With GGA-PBEsol, we obtain for indium phosphide (InP) (No. 216) (tensile loading in the [210] direction, uniaxial stress state) a true stress in tension at 1% strain of 0.73 GPa, a true stress in tension at 2.5% strain of 1.85 GPa, a true stress in tension at 5% strain of 3.68 GPa, a true stress in tension at 7.5% strain of 5.44 GPa, a true stress in tension at 10% strain of 7.07 GPa and a true stress in tension at 12.5% strain of 8.52 GPa.
With transition-state theory on rev-vdW-DF2//r²SCAN+rVV10, we obtain for the reaction N-H* + HfCp(NMe2)3 → N-Hf(C5H5)(NMe2)2* + HNMe2 (HfCp(NMe2)3 = (cyclopentadienyl)tris(dimethylamido)hafnium) on a-Si$_{3}$N$_{4}$ (F: 4.3 nm⁻², NH: 4.3 nm⁻²) (A = 1.16 nm², P = 10 Pa) (remark: this method missed its lab check on sticking probabilities; crowded by its periodic images; its edge-sharing tetrahedra may be unusually reactive; one patch of a glass that a learned potential made; other bonds change too; the slab has a lower form) a log k$_{b}$ (base 10, backward reaction, s⁻¹) at 250 °C of 4.8 and a log10 of the reactive sticking coefficient at 250 °C of -8.1.
Calculations on one Ar atom in amorphous Ta2O5 (at one cell's bottleneck, in a ring of 5 Ta and 5 O atoms, centred 1.99 Å from the nearest atom of the undisturbed glass, closest contact Ar to O 2.47 Å) with transition-state theory on r²SCAN+rVV10 (remark: not checked against measurements; a learned potential made the glass; bonds of the glass change; uncertain by an order of magnitude or more; a real film may be far more permeable) yield a log10(P in mol/m/s/Pa) for the given cell, dilute-gas regime, 25 °C of -69.7, a log10(P in mol/m/s/Pa) for the given cell, dilute-gas regime, 200 °C of -49.2 and a log10(P in mol/m/s/Pa) for the given cell, dilute-gas regime, 400 °C of -38.9.
With r²SCAN+rVV10, we obtain for tetraisopropoxohafnium adsorbed on a full inhibitor layer of aniline (bound by aniline → C6H6N* + ½ H2; 5.4 per nm²) on pristine Cu(111) (simulation cell cross-section 1.48 nm²) (remark: not checked against measurements) an adsorption energy of the intact molecule, negative when bound of -0.81 eV.
With rev-vdW-DF2, we obtain for an ordered monolayer of the carboxylic acid C5H10O2 (R-COOH → RCOO* + H*, R = butyl, H* on a surface anion) on clean monoclinic ZrO$_{2}$(-111) (remark: this kind of calculation missed its lab check) a packing density with the lower energy per molecule (2.25 vs. 4.51) of 2.25 molecules/nm².
With HSE06 on r²SCAN geometries, we obtain for an O atom (bonded to 2 In and 2 Ga; 3.20 Å from the defect) at interstitial H (charge -1; as H on metal; nearest metals Zn at 1.7 Å, Ga at 1.8 Å, Zn at 2.2 Å, Ga at 2.9 Å and Ga at 3.1 Å) in low-density amorphous InGaZnO$_{4}$ (5.53 g/cm³) (remark: such values missed their lab check; a learned potential made the glass; usually not the lowest form at this charge) a ¹⁷O QCC (C_Q) of 3.09 MHz.
Calculations on a tetragonal PbTiO$_{3}$(001) thin film (space group P4mm) with vanadium (001) top and bottom electrodes shorted together (16 cation planes thick, ending in TiO2 below and PbO above, bcc V strained to fit the film, abrupt single-domain model, polarized toward the top interface) with RPBE on r²SCAN+rVV10 geometries (remark: the same calculation in HSE06 missed its lab check; the electrode is strained by up to 7.9%; carriers spilled into the film in r2SCAN+rVV10, so barriers and fields reflect a pinned band edge, not the interface) yield an n-type SBH (polarization away from the interface) of -0.05 eV, a φ$_{Bn}$ at the interface where P points from the film into the electrode of 0.03 eV, a hole barrier height for polarization directed away from the interface of 1.86 eV and a Schottky barrier for holes Φ$_{Bp}$ (P toward the contact) of 1.78 eV.
With ωB97M-V/C-PCM//B3LYP-D4, we obtain for the aqueous oxidation of the Si-Si bond of SiF-Si at a corner of a ten-atom cage cut from silicon and capped with H, as on a (111) face (a cluster model of silicon) by HO2⁻ (microsolvated by 3 additional H2O, c(etchant) = 1 mol/L, oxidation in multiple steps) (remark: this method missed its lab check; no saddle was found, so a constrained structure stands in for it) a Gibbs energy change from the separated reactants to transition state 2 (Si–Si bond scission) at 25 °C of 4.4 kJ mol⁻¹.
With HSE06 ΔSCF on r²SCAN+rVV10 geometries, we obtain for a Zr atom (bonded to 4 Cl, and to 2 O of the surface) of intact adsorbed ZrCl4 on a-HfO$_{2}$ (6.7 OH/nm²) (adsorption density 0.84 nm⁻²) (remark: its lab check passed, but had no case like this; one small patch, and a learned potential made the glass; its calibration, in a metal, may not carry over; a bond of the surface opens; less sure for a transition metal in a compound) a Zr 3d5/2 core-level binding energy (CLBE, from the surface's pre-adsorption vacuum level, aligned to one measured peak) of 186.80 eV.
Calculations on the reaction SiH2N(C(CH3)(NCH3))(CH3)* → Me-amd* + SiH2* on Sc/Si-terminated ScSi(010) (axes c < a < b) (Me-amd: N,N'-dimethylacetamidinate) with harmonic transition-state theory on optB88-vdW//rev-vdW-DF2 (remark: the same calculation in rev-vdW-DF2 missed its lab check on barriers; the program warned about an electronic state) yield a log10(k$_{f}$/s⁻¹) at 200 °C of 12.5, a log10(k$_{f}$/s⁻¹) at 300 °C of 12.5, a log10(k$_{f}$/s⁻¹) at 400 °C of 12.6 and a log10 of the reverse rate coefficient in s⁻¹ per surface site at 300 °C, for unit coverages of the reacting species of 4.0.
With rev-vdW-DF2, we obtain for the reaction AlH3(N(CH3)3)* → AlH2(N(CH3)3)* + H* on Ru(0001) (remark: this method puts whole depositions too far uphill) a surface reaction energy ΔE, each adsorbate in its own cell of -0.02 eV.
Calculations on monoclinic (P21/c) HfO2 with Lu on 6.25% of the cation sites and compensating vacancies on 1.56% of the O sites (clamped to the polar phase's (001) plane at 0% biaxial strain, in its own lowest orientation, one quasi-random Hf30Lu2O63 cell) with r²SCAN+rVV10 yield an effective coordination number of Lu of 6.3, an average bond length of Lu of 2.199 Å, an effective coordination number of Hf of 6.7, an average bond length of Hf of 2.123 Å, an effective coordination number of O of 3.4 and an average bond length of O of 2.127 Å.
Calculations on Lu-doped polar orthorhombic Hf$_{0.5}$Zr$_{0.5}$O$_{2}$ (Pca2₁) with Lu on 12.5% of cation sites and charge-compensating vacancies on 3.12% of O sites (no applied stress, one SQS realization with cell contents Hf$_{14}$Zr$_{14}$Lu$_{4}$O$_{62}$) with HSE06 on r²SCAN+rVV10 geometries (remark: not checked against measurements) yield a computed band gap (counting any defect levels) of 5.33 eV.
Calculations on an isolated slab of 10 cation layers cut parallel to the (010) plane of β-Ga$_{2}$O$_{3}$ (space group C2/m) (indexing cell 12.2 Å × 3.0 Å × 5.8 Å, H$_{2}$O uptake of 7 per 69 Å² per side) with r²SCAN+rVV10 (remark: this method missed its lab check) yield an E$_{surf}$ (mean of both faces, relative to the crystal and free H2O at 0 K) of -0.51 J m-2 and an E$_{ads}$ per H$_{2}$O on the clean slab (negative if exothermic) of -1.411 eV.
With r²SCAN on HSE06 geometries, we obtain for a nitrogen–boron divacancy in hexagonal BN (at the measured lattice, charge -1, spin 1/2, about C2v symmetry, nucleus: B with 3 N at 1.43 to 1.45 Å, 3.78 Å from the atom with the most spin, mean of 2 alike) an e²qQ/h for ¹¹B of 3.72 MHz and a ∫(ρ↑ − ρ↓) dV over the atom's Voronoi cell of 0.002 electrons.
Calculations on Sb(NMe2)3 adsorbed on α-cristobalite SiO2(101) with 4.9 single silanols per nm² (coverage 0.61 per nm², reacted: SbC6H19N3 (with H from the surface, on O)) with HSE06-D3//r²SCAN+rVV10 (remark: the same calculation in r2SCAN+rVV10 missed its lab check; other products may be lower) yield a reactive adsorption energy relative to the gas-phase molecule (negative = exothermic) of -1.26 eV.
Calculations on a surface Ga atom (bonded to 3 As, and to O of the adsorbate; 0.5 Å below the adsorbate-free surface's top heavy atom; one of 2 alike) beside intact adsorbed MoO2Cl2 on clean (110)-oriented GaAs surface (adsorption density 0.74 nm⁻²) with HSE06 ΔSCF on r²SCAN+rVV10 geometries (remark: its lab check passed, but had no case like this; its calibration, in a metal, may not carry over) yield a Ga 2p3/2 core-level binding energy (CLBE, from the surface's pre-adsorption vacuum level, aligned to one measured peak) of 1121.96 eV.
With a collision-limit estimate on PBE0-D3(BJ), we obtain for the gas-phase reaction TaCl4(OiPr) → TaCl4 + OiPr (remark: not checked against measurements) an upper-limit estimate of log10(k$_{∞}$ / s⁻¹) at T = 200 °C of -23.2, an upper-limit estimate of log10(k$_{∞}$ / s⁻¹) at T = 300 °C of -15.7 and an upper-limit estimate of log10(k$_{∞}$ / s⁻¹) at T = 400 °C of -10.5.
With rev-vdW-DF2, we obtain for Al_Si in PtSi(011) (Si termination, depth 5.1 Å) (shortest axis b, longest axis c) (remark: this method missed its lab check on pure metals) an energy to replace one silicon atom with aluminum using the elemental solids as reservoirs of -0.84 eV.
Calculations on an O atom (bonded to 2 In and 1 Ga; 2.89 Å from the defect) (the lower in shift of 2 such) at an O vacancy holding one H (charge -1; as H on metal; the missing O was bonded to 1 In and 2 Ga; nearest metals Ga at 1.8 Å, In at 2.0 Å, Ga at 2.7 Å, Ga at 3.0 Å and Ga at 3.5 Å) in amorphous indium gallium oxide with an atomic In:Ga ratio of 3:1 with r2SCAN meta-GGA (remark: not checked against measurements; a learned potential made the glass; it may ionize in a larger cell; metals trap two of the electrons, and in HSE06 such forms are almost never as stable as charge +1; without the cell's charged background, about 0.2 eV higher per unit of positive charge; with the core hole its sign may differ) yield an initial-state chemical shift of the O 1s binding energy from its mean in the defect-free film of -0.69 eV and an initial-state O 1s core-level binding energy shift relative to the same atom in the defect-free structure of -0.10 eV.
Calculations on threefold-coordinated Ge atom bonded to two Ge and one O, close to the Al$_{2}$O$_{3}$/Ge(001) interface (0.3 Å into the Ge from interface 2, the lower (001) face of Ge against Al2O3, total charge +1, reaction: among the atoms of Ge-H + H in a bond of the channel, a step that breaks Ge-H, Ge-H, Ge-H and O-Al and forms Ge-H, Ge-Ge and O-H) with r2SCAN meta-GGA (remark: one path at one site in one model; a more direct path may be much lower; more than one step, with one saddle converged; not checked against measurements) yield a forward reaction barrier of 0.29 eV and a reverse barrier of 2.35 eV.
Calculations on Ti substituting for Ru at the coincidence interface of RuAl(110) with Ti-terminated TiN(111) (solute coverage 1 atom per 1.64 nm², 13:21 coincidence cell, 11.3° rotation, TiN strained 1.7% and -1.2%) with r2SCAN meta-GGA (remark: not checked against measurements; an idealized interface, with no sites tried inside the TiN) yield a minimum segregation energy over all sites, relative to a substitutional site in bulk RuAl (negative if bound) of 0.04 eV.
With RPBE//rev-vdW-DF2, we obtain for Al(C$_{2}$H$_{5}$)$_{3}$ adsorbed on the Al-terminated (001) face of θ-CuAl$_{2}$ after preadsorption of 4.1 C$_{2}$H$_{5}$ species per nm² (cell cross-section 1.46 nm^2) (remark: the same calculation in rev-vdW-DF2 missed its lab check on clean surfaces; the surface itself rearranges; it binds differently on the clean surface) an adsorption energy penalty vs. the clean surface (positive = weaker binding) of 0.61 eV.
With PBE0-D3(BJ)/SMD//B3LYP-D4, we obtain for Si–O bond cleavage in Si(OH)$_{2}$F-OSiH$_{3}$ (a cluster model of SiO$_{2}$) by HF in aqueous solution (no further explicit waters, etchant at 1 mol/L, associative path) (remark: this method missed its lab check) a free energy of the pre-reaction complex with respect to the isolated reactants at 25 °C of 7.8 kJ mol⁻¹, a ΔG at 25 °C from the separated reactants to the first transition state (Si–F bond formation with hydrogen transfer) of 92.6 kJ mol⁻¹, a ΔG of the first intermediate (adduct) vs. separated reactants at 25 °C of 7.1 kJ mol⁻¹, a Gibbs free energy of the second transition state (H transfer) relative to the separated reactants at 25 °C of 91.8 kJ mol⁻¹, a G(INT2, adduct) − G(separated reactants) at 25 °C of 27.2 kJ mol⁻¹ and a G(product complex) − G(separated reactants) at 25 °C of -2.5 kJ mol⁻¹.